DFT results

We ran HSE06+D3 on the europium sulfide Eu3S4 (space group I-43d, no. 220) and found that its calculated band gap is 0.00 eV. As measured, it has an optical gap of 1.7 eV (Th3P4 type, optical absorption edge). We ran evGW0 on beta-RuP4 (at the r²SCAN equilibrium geometry) and found that its calculated band gap is 1.66 eV. In the lab, RuP4 (P-1) shows a band gap of 0.64 eV (h, triclinic, powder, 400 to 550 K, thermal gap, twice the resistivity activation energy, resistivity vs temperature).